Computed values

| Compound | Case | Functional | Remark | Thermodynamic energy threshold E_thr at 0 K [eV] |
|---|---|---|---|---|
| reaction RhOF₂(g) + e⁻ → RhOF⁺(g) + F(g) + 2e⁻ | - | r2SCAN-D4//ωB97X-D3(BJ) | not checked against measurements | 13.87 |
| gas-phase ion-pair formation e⁻ + AsCl2(NEt2) → AsCl2⁻ + NEt2⁺ (rearranged) + e⁻ | - | B2GP-PLYP-D3(BJ)//ωB97X-D3(BJ) | not checked against measurements; a ground state's spin is unsure | 5.95 |
| gas-phase dissociative ionization e⁻ + Zr(iPr)Cl3 → ZrCl3 + iPr⁺ + 2 e⁻ | - | r2SCAN-D4//ωB97X-D3(BJ) | not checked against measurements | 9.91 |
| gas-phase ion-pair formation e⁻ + GeMe3(SiMe3) → GeMe2(SiMe3)⁺ + CH3⁻ + e⁻ | - | PBE0-D3(BJ)//ωB97X-D3(BJ) | not checked against measurements | 9.27 |
| InCl + Cl⁻ channel of DEA to gaseous InCl₂ | - | PBE0-D3(BJ)//ωB97X-D3(BJ) | not checked against measurements | -1.60 |
| gas-phase dissociative electron attachment e⁻ + SiMe3(OAc) → SiMe2(OAc)⁻ (rearranged) + CH3 | - | r2SCAN-D4//ωB97X-D3(BJ) | not checked against measurements | 2.52 |
| the gas-phase dissociative ionization e⁻ + ReO2(OMe) → ReO2⁺ + OCH3 + 2 e⁻ | - | PBE0-D3(BJ)//ωB97X-D3(BJ) | not checked against measurements; a ground state's spin is unsure | 13.92 |
| GeS + S⁻ channel of DEA to gaseous GeS₂ | - | CCSD(T)//ωB97X-D3(BJ) | not checked against measurements | 0.59 |
| gas-phase dissociative ionization e⁻ + 4-NCC6H4NH2 → C6H6N (SMILES Nc1cc[c]cc1) + CN⁺ + 2 e⁻ | parent molecule: 4-aminobenzonitrile | PBE0-D3(BJ)//ωB97X-D3(BJ) | - | 19.98 |
| gas-phase ion-pair formation e⁻ + SnMeF2 → SnMeF⁺ + F⁻ + e⁻ | - | PBE0-D3(BJ)//ωB97X-D3(BJ) | not checked against measurements | 8.89 |
| gas-phase DEA reaction NiF₃ + e⁻ → NiF₂⁻ + F | - | B2GP-PLYP-D3(BJ)//ωB97X-D3(BJ) | not checked against measurements; an electronic state is unsure; spin-contaminated | -0.57 |
| gas-phase dissociative electron capture by [BCl₃(thf)] producing Cl⁻ and neutral [BCl₂(thf)] | thf: tetrahydrofuran | ωB97M-V//ωB97X-D3(BJ) | not checked against measurements | 1.54 |